DFT results

formula & symmetry & case & theory & remark & result \\
\hline
TiVGe & P4/nmm & (001) surface, 21.0 Å film & r2SCAN meta-GGA & - & surface energy 1.9 J m-2 \\
Au1 Mg4 Pd1 Pt2 & No. 166 & Cu$_{Pt}$, 1 in every 8 substituted & DFT (PBEsol) & - & substitution energy 1.5 eV \\
Co2 Ge3 O8 & No. 12 & (1 0 0) surface plane, 9.5 Å slab & HSE06 hybrid DFT & - & surface energy 0.6 J m-2 \\
Ba1 Ca4 Sr8 & No. 87 & (1 0 0) surface plane, 7.4 Å slab & r2SCAN+SOC & - & E$_{vac}$ − E$_{F}$ 2.6 eV \\
Au1 Ni1 Sn3 & No. 14 & (0 0 1) surface plane, 8.4 Å slab & HSE06 hybrid DFT & - & E$_{vac}$ − E$_{F}$ 4.3 eV \\
Al2 As6 Ga3 In1 & No. 6 & neutral As$_{Ga}$ (site 1 of 3), 48-atom host supercell & DFT (PBEsol) & - & theoretical largest spacing between adjacent energy levels near the Fermi level 0.353 eV; theoretical gap between the highest occupied and lowest unoccupied levels 0.353 eV \\
Au1 Cl1 Cs1 Rb1 & No. 160 & - & HSE06 hybrid DFT & - & volume per atom 44 A^3/atom \\
Hf1 Mo1 N6 Nb4 & No. 146 & C$_{N}$ (site 1 of 2), 1 in every 24 substituted & HSE06 hybrid DFT & doubtful: it includes the strain energy of another functional's geometry & substitution energy 1.3 eV \\
Mg1 Tl1 Y1 & - & thin (10$\bar{1}$0)-oriented layer, thickness ~13 Å, In replacing the outermost Tl atoms & DFT (PBEsol) & - & average nearest-neighbor distance 2.980 Å; distance between the outermost atomic planes 11.62 Å; distance from a substituted site to the nearest host atom in the film 2.925 Å \\
Co6BSnPb & F-43m & - & MACE-MPA-0 (machine-learned potential) & - & VRH shear modulus G 60.46 GPa; Young's modulus (Voigt–Reuss–Hill average) 161.6 GPa; highest Γ-point phonon frequency of the simulation cell 527.7 1/cm; Co$_{6}$BSn$_{2}$–Co$_{6}$BPb$_{2}$ mixing energy (Fm$\bar{3}$m endmembers as reference) 3.481 meV atom⁻¹; VRH Poisson's ratio 0.337; longitudinal sound velocity v$_{l}$ (polycrystalline) 4.904 km s⁻¹ \\
Cu1 Ni1 Sn2 & No. 164 & (10$\bar{1}$0) surface plane, 13.9 Å slab & r2SCAN+rVV10 & - & theoretical band-gap energy 0.0 eV \\
H1 K1 Rb2 Te1 & No. 123 & As$_{Te}$, 1 in every 8 substituted & MS0 & - & M$_{tot}$ per cell 1.001 μB \\
Nb2 S4 Se2 W1 & - & Sb$_{Se}$ in a sheet, 1 in every 8 substituted & HSEsol & - & electronic DOS in a window of about ±0.4 eV centered on the Fermi energy 0.325 states/eV per atom \\
Ba3 Sn2 & No. 96 & - & MACE-MPA-0+D3(BJ) (machine-learned potential) & - & volume per atom 38 A^3/atom \\
HfZr5N3 & Cmmm & neutral Zr vacancy (site 4 of 4), 36-atom cell & HSE12s & - & electronic DOS in a window of about ±0.4 eV centered on the Fermi energy 0.450 states/eV per atom \\
Ga2 Ge1 O4 & No. 40 & Sn$_{Ga}$, 1 in every 12 substituted & DFT (PBEsol) & doubtful & theoretical largest spacing between adjacent energy levels near the Fermi level 1.530 eV \\
Al3 Hf4 & No. 65 & neutral V$_{Hf}$ (15-fold site), 28-atom host supercell & r2SCAN meta-GGA & - & electronic DOS in a window of about ±0.4 eV centered on the Fermi energy 0.589 states/eV per atom \\
Al1 Ca2 Si1 & - & thin (010)-oriented layer, about 11 Å thick, orientation given in the ordered crystal's axes, with lithium in place of the outermost calcium & HISS & - & E$_{vac}$ − E$_{F}$ 4.0 eV \\
Au1 Pd2 Te6 & No. 162 & - & r2SCAN meta-GGA & - & lattice parameter along the a axis 7.133 Å; c 5.176 Å \\
Mg1 O4 Ru1 & No. 14 & - & MS0 & doubtful: it includes the strain energy of another functional's geometry & ΔE$_{f}$ -1.5 eV per atom \\
Ni8 Pd1 Pt6 & No. 12 & neutral V$_{Pt}$ (site 2 of 2), 30-atom host supercell & r2SCAN meta-GGA & - & mean radial shift ⟨Δr⟩ of the defect's first neighbours (negative if inward) -0.054 Å; largest displacement of a host atom 0.156 Å \\
Al1 Cu1 Rh2 & No. 123 & Hg$_{Al}$, 1 in every 8 substituted & DFT (PBEsol) & - & substitution energy 3.1 eV \\
Ge1 Sn1 & No. 8 & neutral V$_{Sn}$ (next to 3 Ge and 1 Sn), 36-atom supercell, Ge-rich conditions & PET-MAD-S 1.6 (machine-learned potential) & doubtful: a label or description may not fit the structure that was computed & ΔE$_{f}$ 1.8 eV \\
NbNiGe & Pnma & - & HSE06 hybrid DFT & doubtful: it includes the strain energy of another functional's geometry & ΔE$_{f}$ -0.6 eV per atom \\
NbMoSi & P-62m & - & HISS & - & electronic DOS in a window of about ±0.4 eV centered on the Fermi energy 0.282 states/eV per atom \\
Ru3Rh & P-6m2 & - & HSE06 hybrid DFT & - & elastic constant C$_{33}$ 686.1 GPa; elastic constant C$_{44}$ 165.8 GPa; VRH Poisson's ratio 0.267 \\
Bi1 C2 Sn1 Y4 & No. 187 & (11$\bar{2}$0) surface plane, 9.0 Å slab & MACE-MPA-0 (machine-learned potential) & - & surface energy 1.0 J m-2 \\
Cu1 In2 Ni2 & No. 156 & (11$\bar{2}$0) surface plane, 6.3 Å slab & r2SCAN meta-GGA & - & E$_{vac}$ − E$_{F}$ 4.5 eV \\
Be1 Se3 Te2 Zn4 & No. 44 & (1 0 0) surface plane, 8.1 Å slab & PET-OMAD-S+D3(BJ) (machine-learned potential) & - & surface energy 0.6 J m-2 \\
V5Se4 & I4/m & Si substituting for V (12-fold site), 20% Si & HSE12 & - & electronic DOS in a window of about ±0.4 eV centered on the Fermi energy 0.309 states/eV per atom \\
Au1 V6 & - & thin (10$\bar{1}$0)-oriented layer, approximately 10 Å thick, {541} in cubic notation, with niobium replacing the outermost vanadium & r2SCAN meta-GGA & - & electronic DOS in a window of about ±0.2 eV centered on the Fermi energy 1.025 states/eV per atom \\
RhAuIn4 & P4/mmm & (101) surface, 3.7 Å film & BEEF-vdW & - & E$_{vac}$ − E$_{F}$ 4.1 eV \\